Calculated properties

| crystal | symmetry | theory | transverse elastic wave velocity in the polycrystal [km/s] | Debye temperature derived from elastic moduli [K] |
|---|---|---|---|---|
| ordered MgAuAl$_{0.25}$Ga$_{0.75}$ | P-43m | PET-OMAD-S (machine-learned potential) | 1.665 | 206.9 |
| Pb$_{3}$Zn$_{2}$S$_{5}$ | C2/m | PBEsol | 1.686 | 193.1 |